* cubic Gd2H6Ru [Fm-3m]: r2SCAN maximum local magnetic moment 7.15 μB, volume magnetization μ_0M 1.94 T, abs((N_↑ − N_↓)/(N_↑ + N_↓)) at E_F 31 %, min(E_non-FM) − E_FM 37 meV per magnetic atom
* trigonal ClCrS [P3m1]: r2SCAN+rVV10 (remark: the magnetic order is undecided) maximum local magnetic moment 2.78 μB, volume magnetization μ_0M 0.59 T, min(E_non-FM) − E_FM 0.0 meV per magnetic atom